Simulation summary

At the r2SCAN meta-GGA level, a neutral O vacancy defect (Vac_O) (site 1 of 6) in ordered Mg0.5Zn0.5O (P3m1) (48-atom supercell, referenced to the pure elements) shows an E_f of 7.31 eV. At the DFT (PBE) level, a neutral Sb vacancy defect (Vac_Sb) in K3TaSb2O9 (P-3m1) (30-atom supercell, referenced to the pure elements) (remark: doubtful: it includes the strain energy of another functional's geometry) shows an E_f of 10.83 eV. According to PET-OMat-S (machine-learned potential), neutral antisite As on the Br sublattice in KSn2AsBr2 (P-6m2) (24-atom cell, from the pure elements) has an E_f of 2.28 eV. At the DFT (PBE) level, a neutral N vacancy defect (Vac_N) (next to 2 Ge and 1 Si) in ordered Ge1.5Si1.5N4 (R3) (28-atom supercell, referenced to the pure elements) (remark: doubtful) shows an E_f of 3.06 eV. According to DFT (PBE), a neutral Cu vacancy defect (Vac_Cu) (site 2 of 2) in Cu2GaAlS4 (I-4) (referenced to the elemental phases, 32 atoms per supercell, biaxial ε_∥ = +2.25% in (001)) has an E_f of 0.76 eV. According to SevenNet-l3i5 (machine-learned potential), a neutral Co vacancy defect (Vac_Co) in IrCoCu2Al4 (Cmm2) (32-atom supercell, referenced to the pure elements) has an E_f of 1.24 eV. According to SevenNet-l3i5 (machine-learned potential), a neutral C vacancy defect (Vac_C) (next to 6 Hf) in ordered Hf0.75Ti0.25C (R-3m) (32-atom supercell, referenced to the pure elements) has an E_f of 1.49 eV. At the SevenNet-0 (machine-learned potential) level, a neutral S vacancy (next to 3 W) in TaWS4 (P-6m2) (24-atom cell, from the pure elements) (remark: doubtful: it includes the strain energy of another functional's geometry) shows an E_f of 3.00 eV.